DFT results

Q: What does DFT (LDA) give for Hf3Ta4NbC8 [P2/m]?
A: The electronic density of states near the Fermi level (within about 0.4 eV) is 0.281 states/eV per atom.